Task: estimate the DFT-LDA result for fluorite TiO$_2$ (Fm$\bar{3}$m) (remark: doubtful: it includes the strain energy of another functional's geometry).
Answer: total energy with respect to the anatase phase 221.8 meV atom⁻¹

Task: estimate the r²SCAN result for ceria (CeO2) (Fm-3m).
Answer: total energy with respect to the anatase phase -197.4 meV atom⁻¹